DFT results

HSE06 gives Cs4BeAs2 in R-3m a theoretical band gap of 1.50 eV.

r2SCAN predicts that YCdNS in R-3m, #166 has an electron effective mass of 0.24 m_e.

GFN1-xTB (tight binding) gives InGa2Al3As6 in P3m1, #156 (biaxially strained by +4.5% in the (0001) plane) an energy relative to the unstrained cell of 31.59 meV/atom and a mean in-plane stress, positive in tension of 4.599 GPa.

PET-OMAD-S (machine-learned potential) predicts that Cu2CdGeS2Se2 in Fmm2, #42 has a bulk modulus of 69 GPa.

PET-OMat-S (machine-learned potential) gives TiSi3C4 in R3m, #160 an elastic constant C44 of 46.42 GPa and a Poisson's ratio (Hill average) of 0.283.

vdW-DF2 predicts that Ti2GaC in R3m, #160 has a formation energy of -0.69 eV/atom.

DD-RSH-CAM predicts that CaHN in I4mm, #107 (at the lattice parameters of SrHN) has a theoretical band gap of 3.37 eV.

r2SCAN predicts that ScNiC2 in Amm2, #38 (at the lattice parameters of LaNiC2) has a theoretical band gap of 0.00 eV.

r2SCANh predicts that Hg3Be3Se4Te2 in P3m1 has a theoretical band gap of 0.43 eV.

PET-OMat-S (machine-learned potential) gives Ti2Nb4NiRu5 in I4/mmm, #139 a bulk modulus of 210 GPa.

HSE06 gives VWPt2 in Cmmm, #65 (remark: without LO-TO splitting) a highest zone-center phonon of 239 cm-1.

r2SCAN predicts that CsAlSeS in Ama2, #40 (uniaxial strain ∥ [001]: +1%, transverse dimensions constant) has a lowest optical phonon at the zone centre (negative if imaginary) of 27.94 cm⁻¹, a mean electronic relative permittivity of 3.152 and a long-wavelength refractive index (mean over directions) of 1.776.

TM gives CaGeIn4O8 in R3m, #160 an electron effective mass of 1.56 m_e.

HSE06 predicts that Ir2CoAl4 in R-3m, #166 (remark: without LO-TO splitting) has a highest zone-center phonon of 374 cm-1.

r2SCAN predicts that Mg2SSe in P-4m2, #115 (biaxially strained by +1% in the (100) plane) has an energy relative to the unstrained cell of 1.372 meV/atom and a mean in-plane stress, positive in tension of 0.935 GPa.

r2SCAN gives BaZrSb2O8 in P-3m1, #164 (at the lattice parameters of BaZrP2O8) a theoretical smallest direct gap of 3.386 eV.